tetragonal Sc2MnGa8 intermetallic [#123] by r2SCAN meta-GGA → magnetization M 0.00 μB/atom
monoclinic BaCu2Ga2 intermetallic [#15] by r2SCAN meta-GGA → reflectance at 450 nm 48 %, reflectance at 550 nm 53 %, reflectance at 633 nm 53 %, reflectance at 650 nm 54 %
triclinic SrCaBiCmO6 [#2] by r2SCAN meta-GGA → principal EFG component Vzz at the Sr site -4.56 ×10²¹ V/m², quadrupole asymmetry parameter for strontium 0.29, magnitude of e²qQ/h at the Sr site 33.6 MHz, highest Sr NQR frequency 5.56 MHz, principal EFG component Vzz at the Ca site -3.63 ×10²¹ V/m², quadrupole asymmetry parameter for calcium 0.34
ThMn4Al8 [I4/mmm] by r2SCAN meta-GGA (remark: With all its spins parallel, the crystal lies 8.0 meV per spin above this order in r2SCAN, which is far more than in the model. So its spins don't follow the model, and none of these values can be relied on) → average manganese spin moment with its induced spin polarisation included 2.58 Bohr magnetons
monoclinic AgPuF5 (silver plutonium fluoride) [#15] by HSE06 hybrid DFT → calculated E_gap 2.88 eV
Rb2AuGaCl6 [P1] by r2SCAN+rVV10 → ⟨q_Bader⟩(Rb) 0.88 e, ⟨q_Bader⟩(Au) 0.28 e, ⟨q_Bader⟩(Ga) 1.64 e, ⟨q_Bader⟩(Cl) -0.61 e
monoclinic K2NaNpBr6 (potassium sodium neptunium bromide) [#14] by r2SCAN+rVV10 → Np atomic magnetic moment μ(Np) 3.76 Bohr magnetons
monoclinic CoPd3Ge4 (cobalt palladium germanide) [#6] by r2SCAN meta-GGA → ρλ figure of merit along the worst transport axis 35.0 ×10⁻¹⁶ Ω m²
rhombohedral K3Ho3ZrSe8 (potassium holmium zirconium selenide) [#166] by HSE06 hybrid DFT (remark: 4f levels left out) → calculated E_gap 2.16 eV
KGaH2 [Cmcm] by r2SCAN meta-GGA → Bader volume averaged over K sites 22.4 Å3, Bader volume averaged over Ga sites 23.3 Å3, Bader volume averaged over H sites 13.1 Å3
tetragonal La9In2Al intermetallic [#123] by r2SCAN meta-GGA → C11 58.9 GPa, C12 24.8 GPa, C13 25.1 GPa, C33 59.7 GPa, C44 24.9 GPa, C66 25.4 GPa
monoclinic Au4Sn2Bi3 intermetallic [#12] by r2SCAN+rVV10 → volume-specific absorption cross-section σ_abs/V of a small sphere in H₂O (400–700 nm) 7.7 μm²/μm³, volume-specific absorption cross-section σ_abs/V of a small sphere in H₂O (700–1350 nm) 1.8 μm²/μm³